otherwise H-covered Si(001) with a (2×1) reconstruction, reaction SiH2CH3* + H* → SiH2* + CH4(g) (elimination from an adsorbed fragment; the group's CH3 leaves with the other site's H) at the two atoms of one dimer (Ge-SiH2CH3 and Ge-H), in-plane supercell area 2.36 nm² by transition-state theory on ωB97M-V//r²SCAN+rVV10 (remark: not checked against measurements) => log10 of the rate constant of crossing the barrier in s⁻¹ (400 °C) -7.7, log10 of the rate constant of crossing the barrier in s⁻¹ (600 °C) -3.0, log10 of the rate constant of crossing the barrier in s⁻¹ (800 °C) -0.1, log10 of the rate constant of crossing the barrier in s⁻¹ (1000 °C) 2.0
α-quartz SiO₂(0001) with 9.7 Q2 silanols (OH groups) per nm², etch step (*O)2SiF(OH) + HF(g) + HF(g) → (*O)SiF2(OH) + *OH + HF(g) (HF breaking the Si-O back bond, with a second HF as the proton's relay), 1.44 nm² slab cell by transition-state theory on ωB97M-V//r²SCAN+rVV10 (remark: r2SCAN+rVV10 missed its lab check on barriers; a higher saddle may lie on the way; the saddle may be that of another motion) => log10 of the rate constant of crossing the barrier in s⁻¹ (from the adsorbed state, 25 °C) -14.9, log10 of the rate constant of crossing the barrier in s⁻¹ (from the adsorbed state, 250 °C) -3.3, log10 of the rate constant of crossing the barrier in s⁻¹ (from the adsorbed state, 600 °C) 2.8
Cl-covered Si(001)-2×1, reaction GeH2(g) + Cl* → GeH2Cl* (insertion in a surface bond) at a surface Si atom, 2.36 nm² cell by transition-state theory on r²SCAN+rVV10 (remark: not checked against measurements) => log10 of the rate constant of crossing the barrier in s⁻¹ (from the adsorbed state, 800 °C) 12.1, log10 of the rate constant of crossing the barrier in s⁻¹ (from the adsorbed state, 1000 °C) 12.1